According to PBEsol, Hf3Ir4Al (P4/mmm) has a density of 17.14 g/cm³, an energy above competing phases of 20 meV/atom and a states at Fermi level of 0.39 per eV per atom.
At the r2SCAN level, La8Al2W14O51 (P-3) shows a density of 7.69 g/cm³, a cohesive energy of 6.68 eV/atom and a states at Fermi level of 0.17 per eV per atom.